DFT results

zinc-blende SiC, (110) surface plane, 9.2 Å thick hydrogen-passivated film by HSE06 => calculated band gap 2.98 eV; vs lab value: bulk SiC (β, sphalerite, F-43m): band gap 2.3 eV (298 K)
CoO, (001) film, about 12 Å thick by PBEsol (remark: not the ground state) => lattice constant a 2.956 Å, mean distance to the nearest neighbour 2.028 Å, height between the outermost atoms 10.62 Å
trigonal GaIn2H9 (space group P-3m1) by PET-MAD-S 1.6 (machine-learned potential) => shear modulus (Hill average) 29.58 GPa, Young's modulus (Hill average) 74.90 GPa, elastic constant C11 90.39 GPa, elastic constant C12 28.86 GPa, elastic constant C13 40.67 GPa, elastic constant C33 79.56 GPa
orthorhombic Cs2P3 (space group Fmmm), Cs-site Sr (SrCs) (10-fold site), with 25% strontium by PBE+D4 (remark: doubtful: the moment doesn't fit the electron count, so bands are partly filled on this k-mesh) => calculated widest gap near the Fermi level 0.463 eV, calculated gap between filled and empty levels 0.000 eV
cubic ordered Sc0.75Al0.25N (space group Pm-3m), neutral missing N atom (VN) (next to 6 Sc), 32-atom supercell, referenced to the pure elements by MACE-MPA-0+D3(BJ) (machine-learned potential) => defect formation energy 3.80 eV
orthorhombic CoNi (space group Pmmn), (001) surface plane, 4.3 Å thick by PBEsol => density of states within about 0.2 eV of the Fermi level 1.575 states/eV per atom, spin polarisation near the Fermi level -80.05 %, largest spin moment on one atom 1.934 μB
hexagonal ordered InGa0.5Al0.5O3 (space group P-6m2), Al-site Hg (HgAl), substitution level 1/4 by PBE (remark: doubtful: the moment doesn't fit the electron count, so bands are partly filled on this k-mesh) => calculated widest gap near the Fermi level 0.644 eV, calculated gap between filled and empty levels 0.000 eV
cubic PbF2, (111) surface plane, 17.0 Å thick by PBE (remark: doubtful: it includes the strain energy of another functional's geometry) => surface energy 0.17 J/m2